First-principles data

TS3 (aqueous Hf–O cleavage by HF₂⁻, Hf(OH)₃-OHf(OH)₃ cluster model of HfO₂) (6 further explicit waters, etchant at 1 mol/L, a path on which the metal first binds the new group; at this point: Hf-O breaks) was studied in B3LYP-D4/C-PCM, where its Hf–O distance to the leaving group equals 3.029 Å and its imaginary frequency (absolute value) equals 99 1/cm.

Within ωB97X-D3(BJ), the transition state for the gas-phase protolysis reaction HfH(CH₃O)₃ + H₂ → HfH₂(CH₃O)₂ + CH₃OH (S = 0 pathway) is found to have a Hf-O distance (breaking bond) of 2.16 Å, a MBO of the breaking Hf–O bond of 0.52, a length of the breaking H–H bond of 1.06 Å, a Mayer bond index of the cleaving H–H bond of 0.44, a forming Hf–H bond length of 2.09 Å and a Mayer bond order (MBO) of the Hf–H bond being formed of 0.47.

the post-reaction complex of the ligand exchange Hf(CH₃O)(CH₃)₃ + Al(CH₃)₃ → Hf(CH₃)₄ + Al(CH₃O)(CH₃)₂ in the gas phase (in the singlet electronic state) was studied in ωB97X-D3(BJ), where its interatomic distance R(Hf-O) for the bond cleaved during the reaction equals 2.09 Å, its Mayer bond order of the Hf–O bond broken in the reaction equals 0.60, its interatomic distance R(Al-C) for the bond cleaved during the reaction equals 4.25 Å, its Mayer bond order of the Al–C bond broken in the reaction equals 0.00, its Hf-C bond distance (bond that forms during the reaction) equals 2.22 Å and its Hf-C MBO (bond formed on reaction) equals 1.07.

Within ωB97X-D3(BJ), the transition state of the gas-phase reaction Hf(N(CH3)2)3Cp + HOSiH2OSiH2OH → Hf(OSiH2OSiH2OH)(N(CH3)2)2Cp + HN(CH3)2 (singlet path; path: direct proton transfer from the second OH; second reactant: a molecular model of a pair of neighbouring silanols; surface modeled: silica) is found to have a forming Hf–O bond length of 4.05 Å, a Mayer bond order (MBO) of the Hf–O bond being formed of 0.03, a forming H–N bond length of 1.66 Å, a Mayer bond order (MBO) of the H–N bond being formed of 0.11, a forming H–O bond length of 3.48 Å and a Mayer bond order (MBO) of the H–O bond being formed of 0.00.

the first saddle point on the reaction path for Hf–O bond rupture by H₃PO₄ in water-solvated Hf(OH)₂F-OHf(OH)₃ (cluster model for HfO₂) (3 further explicit waters, etchant at 1 mol/L, a path on which the metal first binds the new group; at this point: Hf-O forms) was studied in B3LYP-D4/C-PCM, where its Hf–O distance to the leaving group equals 1.988 Å, its imaginary frequency (absolute value) equals 51 1/cm and its angle between the forming bond and the leaving-group bond equals 73 degrees.